Computed values

porous organosilicate glass (SiCOH) with a CH3:Si ratio of 2:3 (Si27C18O45H54 model), one CH4 molecule | PBE0-D3(BJ) on r2SCAN+rVV10 geometries (remark: not checked against measurements; the glass is a bond-switching model) | solution energy at the most stable site (relative to the free gas, negative if bound, median of 5 cells) -0.27 eV
zinc-blende aluminium arsenide, vacancy on the As sublattice (V_As), charge -1, atom: Al with 3 As at 2.48 to 2.68 Å and 1 Al at 2.86 Å, 2.1 Å from the defect | PBEsol ΔSCF on r2SCAN geometries (remark: such values missed their lab check, which had only other elements) | Al 2p core-level shift (CLS) referenced to the ideal bulk crystal -0.44 eV